Relaxed structures from a DFT study of these cases:
- HfCl4 adsorbed on a full inhibitor layer of (dimethylamino)trimethylsilane (bound by SiMe3(NMe2) + H* → SiC3H9* + C2H7N; 2.5 per nm²) on α-cristobalite SiO2(101) with 4.9 single silanols per nm²
- the reaction O-H* + HfCl4 → O-HfCl3* + HCl at a full inhibitor layer of (dimethylamino)trimethylsilane (bound by SiMe3(NMe2) + H* → SiC3H9* + C2H7N; 2.5 per nm²) on α-cristobalite SiO2(101) with 4.9 single silanols per nm²
- the reaction O-[C3H9Si]* + HfCl4 → O-HfCl3* + [C3H9Si]Cl at a full inhibitor layer of (dimethylamino)trimethylsilane (bound by SiMe3(NMe2) + H* → SiC3H9* + C2H7N; 2.5 per nm²) on α-cristobalite SiO2(101) with 4.9 single silanols per nm²
- HfCl4 adsorbed on a full inhibitor layer of (dimethylamino)trimethylsilane (bound by SiMe3(NMe2) + H* → SiC3H9* + C2H7N; 2.5 per nm²), less one molecule per cell, on α-cristobalite SiO2(101) with 4.9 single silanols per nm²
- the reaction O-H* + HfCl4 → O-HfCl3* + HCl at a full inhibitor layer of (dimethylamino)trimethylsilane (bound by SiMe3(NMe2) + H* → SiC3H9* + C2H7N; 2.5 per nm²), less one molecule per cell, on α-cristobalite SiO2(101) with 4.9 single silanols per nm²
- the reaction O-[C3H9Si]* + HfCl4 → O-HfCl3* + [C3H9Si]Cl at a full inhibitor layer of (dimethylamino)trimethylsilane (bound by SiMe3(NMe2) + H* → SiC3H9* + C2H7N; 2.5 per nm²), less one molecule per cell, on α-cristobalite SiO2(101) with 4.9 single silanols per nm²

They can include metastable forms and reference structures, such as a clean host or a free molecule. Learned potentials proposed many of the starting structures, and made any amorphous part.

A slab (C9Cl3H39HfO64Si35), relaxed in r2SCAN+rVV10 with the first 40 atoms held:
151
Lattice="12.8567 0 0 -2.0524 12.6918 0 0 0 25" pbc="T T F"
H 7.08 2.814 6
H 3.353 5.987 6
H -0.375 9.16 6
H 8.755 12.333 6
H 1.73 0.184 6.474
H 10.859 3.357 6.474
H 7.132 6.53 6.474
H 3.405 9.703 6.474
O 5.86 1.102 7.332
O 2.133 4.275 7.332
O 11.262 7.448 7.332
O 7.535 10.621 7.332
Si 6.589 2.542 7.355
Si 2.862 5.715 7.355
Si -0.866 8.888 7.355
Si 8.264 12.061 7.355
Si 2.254 0.295 7.843
O 9.267 0.518 7.774
Si 11.383 3.467 7.843
O 5.539 3.691 7.774
Si 7.656 6.64 7.843
O 1.812 6.864 7.774
Si 3.929 9.813 7.843
O 10.941 10.037 7.774
O 0 2.816 7.898
O 9.129 5.989 7.898
O 5.402 9.162 7.898
O 1.675 12.335 7.898
Si 5.232 0.017 8.345
O 2.383 1.84 8.29
Si 1.505 3.19 8.345
O 11.512 5.013 8.29
Si 10.634 6.363 8.345
O 7.785 8.186 8.29
Si 6.907 9.536 8.345
O 4.058 11.358 8.29
O 7.806 2.577 8.414
O 4.078 5.75 8.414
O 0.351 8.923 8.414
O 9.481 12.096 8.414
Si 9.102 1.718 8.847
Si 1.65 8.068 8.849
Si 10.783 11.24 8.841
O 10.409 2.671 8.865
Si 5.388 4.891 8.854
O 6.678 5.859 8.861
O 2.953 9.02 8.866
O -0.777 12.201 8.863
O 5.271 0.68 9.809
O 10.642 7.041 9.804
O 6.906 10.198 9.816
O 1.468 3.739 9.878
O 8.873 1.13 10.329
O 10.621 10.62 10.317
O 5.284 4.301 10.356
O 1.452 7.5 10.353
Si 9.976 6.813 11.249
Si 4.613 0.473 11.258
O 9.26 5.366 11.252
O 5.463 8.589 11.277
Si 6.264 9.996 11.281
O 1.749 11.76 11.25
Si 0.907 3.589 11.389
O 3.611 1.699 11.574
O 0.061 2.236 11.596
O 8.938 7.991 11.601
O 5.259 11.208 11.634
O -0.077 4.847 11.701
Si 9.424 1.329 11.836
Si -1.721 10.848 11.831
Si 5.778 4.565 11.881
Si 1.995 7.732 11.862
O 10.869 0.631 11.976
O 3.44 7.058 12.071
O -0.247 10.23 12.071
O 9.607 2.897 12.18
O 7.245 3.977 12.221
O 5.854 6.145 12.194
O 2.149 9.297 12.221
O -1.611 12.414 12.186
O 11.188 6.884 12.325
Si 1.286 10.656 12.343
O 5.772 0.493 12.379
Si 8.825 4.294 12.395
Si 4.978 7.49 12.358
O 7.46 10.011 12.366
Si 12.36 1.007 12.488
O 2.121 3.644 12.459
Si -0.357 6.06 12.713
Si 8.773 9.146 12.737
O 8.376 0.631 12.847
Si 3.461 2.781 12.774
O 4.709 3.814 12.834
O 10.086 10.08 12.782
Si 5.045 12.341 12.782
O 0.936 7.005 12.867
O 9.289 4.907 13.818
O 5.195 8.113 13.822
O 1.617 11.233 13.833
H 1.368 12.147 14.019
O 12.374 1.317 14.068
O 3.362 1.978 14.167
O -0.761 5.459 14.224
O 8.636 8.517 14.216
O 4.821 11.699 14.252
H 3.939 11.332 14.39
H 8.226 11.715 14.436
H 7.762 8.226 14.488
H 11.043 10.783 14.784
H -0.051 5.312 14.877
H 6.146 3.128 14.958
H 5.218 5.301 15.027
H 2.597 7.008 15.017
H -0.526 11.964 15.042
C 8.387 12.294 15.349
Si 12.153 0.319 15.41
H 9.662 0.366 15.397
H 6.257 1.416 15.368
H 6.752 6.057 15.447
Si 4.927 7.721 15.422
C -1.502 11.63 15.394
Hf 10.266 4.992 15.513
H 2.649 8.696 15.524
Si 3.953 2.209 15.72
C 5.802 2.367 15.658
H 3.179 4.565 15.717
C 5.683 6.042 15.679
C 3.086 7.709 15.699
H 5.515 10.024 16.101
H 8.242 11.614 16.193
H 1.917 12.484 16.315
Cl 9.267 3.066 16.35
C 3.092 3.715 16.398
H 6.866 8.933 16.4
C 5.777 9.02 16.441
H -1.364 11.26 16.414
H 2.028 3.521 16.547
H 6.196 2.626 16.644
C 3.517 0.702 16.718
H 5.58 5.692 16.709
Cl 9.258 6.715 16.672
H 2.835 7.407 16.718
H 2.443 0.541 16.8
C 12.433 1.318 16.946
H 0.528 1.851 16.917
Cl -0.619 4.802 16.942
H 11.651 2.048 17.137
H 3.51 4.023 17.359
H 5.49 8.927 17.492
H 3.908 0.827 17.732
H 12.466 0.634 17.799

A slab (C9H40O64Si35), relaxed in r2SCAN+rVV10 with the first 40 atoms held:
148
Lattice="12.8567 0 0 -2.0524 12.6918 0 0 0 25" pbc="T T F"
H 7.08 2.814 6
H 3.353 5.987 6
H -0.375 9.16 6
H 8.755 12.333 6
H 1.73 0.184 6.474
H 10.859 3.357 6.474
H 7.132 6.53 6.474
H 3.405 9.703 6.474
O 5.86 1.102 7.332
O 2.133 4.275 7.332
O 11.262 7.448 7.332
O 7.535 10.621 7.332
Si 6.589 2.542 7.355
Si 2.862 5.715 7.355
Si -0.866 8.888 7.355
Si 8.264 12.061 7.355
Si 2.254 0.295 7.843
O 9.267 0.518 7.774
Si 11.383 3.467 7.843
O 5.539 3.691 7.774
Si 7.656 6.64 7.843
O 1.812 6.864 7.774
Si 3.929 9.813 7.843
O 10.941 10.037 7.774
O 0 2.816 7.898
O 9.129 5.989 7.898
O 5.402 9.162 7.898
O 1.675 12.335 7.898
Si 5.232 0.017 8.345
O 2.383 1.84 8.29
Si 1.505 3.19 8.345
O 11.512 5.013 8.29
Si 10.634 6.363 8.345
O 7.785 8.186 8.29
Si 6.907 9.536 8.345
O 4.058 11.358 8.29
O 7.806 2.577 8.414
O 4.078 5.75 8.414
O 0.351 8.923 8.414
O 9.481 12.096 8.414
Si 9.102 1.721 8.844
Si 5.378 4.897 8.843
Si 1.648 8.066 8.848
Si 10.775 11.238 8.849
O 10.409 2.671 8.866
O 6.684 5.844 8.864
O 2.954 9.017 8.865
O -0.773 12.188 8.865
O 5.276 0.624 9.841
O 10.68 6.967 9.841
O 6.973 10.162 9.83
O 1.557 3.77 9.858
O 8.857 1.157 10.333
O 5.163 4.34 10.339
O 1.427 7.487 10.336
O 10.538 10.669 10.339
O 5.582 8.447 11.229
Si 4.661 0.345 11.304
O 0.143 2.086 11.292
Si 0.948 3.489 11.328
O 9.313 5.272 11.312
Si 10.092 6.692 11.314
Si 6.355 9.866 11.287
O 1.802 11.637 11.279
O 5.311 11.044 11.643
O 3.655 1.549 11.677
O -0.068 4.689 11.694
O 9.054 7.871 11.678
Si 9.416 1.294 11.839
Si 5.71 4.518 11.846
Si 1.986 7.654 11.845
Si 11.095 10.811 11.85
O 10.881 0.625 11.919
O 3.462 7.01 11.948
O -0.29 10.161 11.933
O 7.171 3.839 11.974
Si 12.388 1.027 12.347
O 9.542 2.837 12.318
O 5.843 6.063 12.307
Si 4.975 7.432 12.332
O 2.103 9.206 12.279
Si 1.223 10.556 12.343
O -1.64 12.36 12.312
O 5.83 0.33 12.421
Si 8.694 4.213 12.358
O 11.272 6.696 12.414
O 7.516 9.868 12.413
O 2.092 3.446 12.476
O 8.404 0.518 12.824
Si 3.474 2.676 12.823
O 4.683 3.752 12.822
Si -0.261 5.847 12.812
O 0.996 6.861 12.839
Si 8.835 9.014 12.805
O 10.093 10.031 12.846
Si 5.11 12.175 12.781
O 12.409 1.685 13.821
O 8.796 4.923 13.827
O 5.05 8.173 13.762
O 1.334 11.114 13.86
H 1.062 12.016 14.055
O 4.96 11.498 14.243
O 3.454 1.974 14.275
H -0.502 4.243 14.329
O -0.416 5.199 14.288
H 8.837 7.404 14.335
O 8.618 8.339 14.262
H 5.035 10.538 14.262
H 6.568 1.998 14.494
H 8.488 4.406 14.577
H 8.498 12.01 14.692
H 9.673 0.773 15.145
H 6.149 3.615 15.079
H 4.817 5.394 15.059
H 2.367 7.258 15.12
H -1.325 11.798 15.218
C 6.122 2.554 15.322
C 10.536 0.154 15.397
Si 12.132 1.107 15.362
H 6.429 6.029 15.401
Si 4.766 7.837 15.373
H 2.582 8.989 15.385
H 1.641 0.564 15.633
H 3.02 12.266 15.606
Si 4.385 1.952 15.664
C 5.373 6.105 15.675
C 2.942 7.999 15.68
C 0.712 0.021 15.817
H 6.782 9.097 16.023
H 6.734 2.382 16.213
H 11.219 3.266 16.183
C 4.51 0.209 16.294
H 0.113 3.199 16.408
C 5.748 9.058 16.374
H 5.336 10.069 16.351
H 8.313 12.427 16.393
C 12.05 2.61 16.457
H 3.26 4.013 16.478
H 1.492 12.43 16.488
H 5.265 5.804 16.719
H 2.712 7.865 16.741
C 3.501 3.034 16.898
H -1.362 12.421 16.87
H 5.058 0.229 17.241
H 2.563 2.566 17.209
H 5.76 8.741 17.421
H 11.903 2.319 17.501
H 4.104 3.192 17.796

A slab (C9Cl4H40HfO64Si35), relaxed in r2SCAN+rVV10 with the first 40 atoms held:
153
Lattice="12.8567 0 0 -2.0524 12.6918 0 0 0 25" pbc="T T F"
H 7.08 2.814 6
H 3.353 5.987 6
H -0.375 9.16 6
H 8.755 12.333 6
H 1.73 0.184 6.474
H 10.859 3.357 6.474
H 7.132 6.53 6.474
H 3.405 9.703 6.474
O 5.86 1.102 7.332
O 2.133 4.275 7.332
O 11.262 7.448 7.332
O 7.535 10.621 7.332
Si 6.589 2.542 7.355
Si 2.862 5.715 7.355
Si -0.866 8.888 7.355
Si 8.264 12.061 7.355
Si 2.254 0.295 7.843
O 9.267 0.518 7.774
Si 11.383 3.467 7.843
O 5.539 3.691 7.774
Si 7.656 6.64 7.843
O 1.812 6.864 7.774
Si 3.929 9.813 7.843
O 10.941 10.037 7.774
O 0 2.816 7.898
O 9.129 5.989 7.898
O 5.402 9.162 7.898
O 1.675 12.335 7.898
Si 5.232 0.017 8.345
O 2.383 1.84 8.29
Si 1.505 3.19 8.345
O 11.512 5.013 8.29
Si 10.634 6.363 8.345
O 7.785 8.186 8.29
Si 6.907 9.536 8.345
O 4.058 11.358 8.29
O 7.806 2.577 8.414
O 4.078 5.75 8.414
O 0.351 8.923 8.414
O 9.481 12.096 8.414
Si 9.105 1.72 8.849
Si 5.379 4.897 8.844
O 10.408 2.676 8.865
O 6.684 5.847 8.864
Si 1.645 8.061 8.853
O 2.952 9.012 8.867
Si 10.778 11.242 8.853
O -0.77 12.188 8.864
O 1.598 3.789 9.844
O 10.654 7.018 9.812
O 6.967 10.15 9.835
O 5.222 0.61 9.853
O 8.902 1.162 10.349
O 5.182 4.338 10.341
O 1.408 7.457 10.337
O 10.542 10.719 10.359
O 0.177 2.056 11.207
O 9.248 5.303 11.23
Si 10.005 6.733 11.248
O 5.477 8.487 11.209
Si 4.644 0.341 11.343
Si 0.966 3.465 11.288
Si 6.301 9.88 11.276
O 1.828 11.603 11.348
O -0.091 4.656 11.608
O 8.973 7.899 11.632
O 5.304 11.098 11.612
O 3.646 1.542 11.759
Si 9.425 1.329 11.871
Si 5.686 4.55 11.86
Si 1.937 7.604 11.861
Si 11.059 10.861 11.887
O 10.903 0.713 12.032
O 7.152 3.891 12.05
O 3.418 6.981 11.996
O -0.337 10.19 11.995
O 9.531 2.89 12.303
Si 8.688 4.262 12.333
O 5.829 6.107 12.277
O 11.216 6.725 12.321
Si 4.93 7.454 12.33
O 2.02 9.149 12.297
O 5.85 0.368 12.416
Si 12.43 1.101 12.374
O 7.435 9.842 12.429
Si 1.191 10.538 12.395
O -1.664 12.399 12.386
O 2.061 3.439 12.476
Si -0.359 5.821 12.678
O 8.417 0.54 12.842
O 4.642 3.801 12.818
O 0.939 6.754 12.837
Si 8.784 9.028 12.786
O 10.024 10.053 12.822
Si 5.116 12.203 12.783
Si 3.457 2.699 12.884
O -0.304 1.929 13.769
O 8.939 5.027 13.769
O 5.045 8.197 13.755
O 1.335 11.101 13.895
O 11.973 5.022 14.058
H 6.495 2.008 14.212
H 11.016 5.176 14.178
H 8.534 7.353 14.227
O 8.685 8.305 14.236
H 5.035 10.527 14.221
O 4.954 11.486 14.221
O 3.425 2.116 14.376
H 0.545 11.304 14.417
H 8.904 4.472 14.563
H 11.396 8.095 14.665
H 0.253 8.503 14.856
H 4.825 5.393 15.096
C 6.204 2.398 15.187
H 6.303 3.486 15.159
H 2.428 7.356 15.178
Hf -0.244 3.146 15.264
H 6.47 6.003 15.298
Si 4.842 7.851 15.381
C -0.653 8.215 15.39
H 2.716 9.077 15.48
H 2.772 12.141 15.49
Cl 1.575 4.622 15.555
C 5.438 6.111 15.646
Cl -1.38 11.292 15.581
Si 4.467 1.905 15.679
C 3.036 8.064 15.747
H 6.91 2.011 15.929
H -0.46 7.251 15.87
H 6.899 9.093 15.938
Cl 10.416 3.532 16.127
C 4.404 0.134 16.224
C 5.882 9.059 16.335
H 5.478 10.074 16.328
H 1.32 12.529 16.435
Si -1.117 9.496 16.646
H 5.413 5.834 16.703
H 9.335 9.017 16.694
H 2.816 7.907 16.806
H 3.962 4.013 16.929
Cl 0.339 1.73 17.019
C 3.956 2.945 17.134
H 4.973 0.039 17.153
H 5.942 8.743 17.38
H 1.163 10.11 17.367
H 2.963 2.676 17.498
C 10.111 9.127 17.453
H 4.672 2.751 17.939
C 0.241 9.813 17.872
H 10.172 8.191 18.017
H 9.815 9.92 18.141
H 0.448 8.91 18.451
H -0.035 10.608 18.567

A slab (C6Cl3H31HfO64Si34), relaxed in r2SCAN+rVV10 with the first 40 atoms held:
139
Lattice="12.8567 0 0 -2.0524 12.6918 0 0 0 25" pbc="T T F"
H 7.08 2.814 6
H 3.353 5.987 6
H -0.375 9.16 6
H 8.755 12.333 6
H 1.73 0.184 6.474
H 10.859 3.357 6.474
H 7.132 6.53 6.474
H 3.405 9.703 6.474
O 5.86 1.102 7.332
O 2.133 4.275 7.332
O 11.262 7.448 7.332
O 7.535 10.621 7.332
Si 6.589 2.542 7.355
Si 2.862 5.715 7.355
Si -0.866 8.888 7.355
Si 8.264 12.061 7.355
Si 2.254 0.295 7.843
O 9.267 0.518 7.774
Si 11.383 3.467 7.843
O 5.539 3.691 7.774
Si 7.656 6.64 7.843
O 1.812 6.864 7.774
Si 3.929 9.813 7.843
O 10.941 10.037 7.774
O 0 2.816 7.898
O 9.129 5.989 7.898
O 5.402 9.162 7.898
O 1.675 12.335 7.898
Si 5.232 0.017 8.345
O 2.383 1.84 8.29
Si 1.505 3.19 8.345
O 11.512 5.013 8.29
Si 10.634 6.363 8.345
O 7.785 8.186 8.29
Si 6.907 9.536 8.345
O 4.058 11.358 8.29
O 7.806 2.577 8.414
O 4.078 5.75 8.414
O 0.351 8.923 8.414
O 9.481 12.096 8.414
Si 9.104 1.72 8.846
Si 5.379 4.897 8.846
O 10.408 2.675 8.866
O 6.685 5.846 8.864
Si 1.645 8.062 8.857
O 2.952 9.013 8.868
Si 10.775 11.242 8.852
O -0.769 12.185 8.864
O 1.605 3.796 9.843
O 10.654 7.008 9.818
O 6.973 10.147 9.833
O 5.246 0.607 9.852
O 8.886 1.157 10.341
O 5.185 4.344 10.346
O 1.408 7.475 10.349
O 10.516 10.725 10.357
O 0.189 2.037 11.158
O 9.237 5.31 11.248
O 5.497 8.485 11.227
Si 4.66 0.333 11.333
Si 0.971 3.449 11.281
Si 10.012 6.731 11.261
Si 6.319 9.879 11.28
O 1.819 11.61 11.339
O -0.086 4.631 11.626
O 5.314 11.095 11.603
O 3.661 1.535 11.736
O 9 7.912 11.651
Si 9.422 1.323 11.855
Si 5.684 4.553 11.868
Si 1.928 7.61 11.878
O -0.335 10.191 11.931
Si 11.059 10.859 11.876
O 10.901 0.7 11.988
O 3.414 7 12.001
O 7.148 3.893 12.064
Si 12.426 1.094 12.327
O 9.531 2.883 12.286
Si 8.688 4.255 12.342
O 5.817 6.106 12.298
O 11.223 6.701 12.333
Si 4.928 7.462 12.348
O 1.996 9.15 12.343
O 5.846 0.343 12.431
O 7.458 9.86 12.425
Si 1.176 10.543 12.382
O -1.657 12.398 12.382
O 2.062 3.403 12.475
Si -0.354 5.799 12.694
O 8.419 0.54 12.837
O 4.637 3.796 12.821
O 0.939 6.742 12.846
Si 8.8 9.039 12.806
O 10.044 10.065 12.844
Si 5.129 12.19 12.782
Si 3.468 2.68 12.872
O 12.533 1.952 13.701
O 8.951 4.993 13.789
O 5.031 8.206 13.771
O 1.259 11.074 13.904
O 11.997 5.012 14.086
H 1.025 11.979 14.124
H 6.544 2.034 14.192
H 11.041 5.16 14.216
H 5.068 10.505 14.214
O 4.987 11.466 14.217
O 3.46 2.036 14.345
H 8.548 7.375 14.262
O 8.666 8.33 14.254
H 8.886 4.434 14.576
H 6.284 3.514 15.12
H 4.731 5.398 15.092
H 2.34 7.362 15.131
C 6.231 2.424 15.161
Hf -0.225 3.083 15.251
H 6.371 5.998 15.374
Si 4.753 7.858 15.391
H 2.613 9.085 15.425
H 2.922 12.107 15.428
Cl 1.605 4.53 15.579
Si 4.516 1.865 15.652
C 5.324 6.11 15.671
C 2.937 8.078 15.701
H 6.946 2.076 15.912
H 6.812 9.054 16.047
C 4.528 0.081 16.165
Cl 10.462 3.447 16.162
C 5.774 9.045 16.388
H 5.395 10.068 16.358
H 1.473 12.413 16.411
H 5.246 5.833 16.724
Cl 0.415 1.463 16.805
H 2.701 7.928 16.757
H 3.957 3.928 16.942
H 5.127 0.004 17.077
C 3.975 2.857 17.125
H 5.768 8.732 17.435
H 2.991 2.556 17.488
H 4.7 2.664 17.923
